1. As_Ga centre near the interface of Al2O3-capped In0.5Ga0.5As(110), 9.1 Å toward the In0.5Ga0.5As interior from interface 2, at the lower (110) face of In0.5Ga0.5As against Al2O3, 4 As neighbour shell: DFT-HSE06 (remark: one site in one model; this method missed its lab check) isotropic HFCC (75As) of the atom with the largest spin population, charge state +1 236.6 MHz